Calculations on a N monomer on Al(110) with r²SCAN+rVV10 yield a minimum adatom–Al distance at the TS of the lowest-barrier hop of 1.86 angstrom, a Δz from the clean surface's topmost atom, at the saddle point of the hop with the lowest activation energy of 0.29 angstrom, an atoms-in-molecules (AIM) charge at the saddle point of the minimum-barrier hop of -2.44 e and an abs(μ_spin) on the adatom (Hirshfeld, easiest-hop saddle) of 0.00 μB.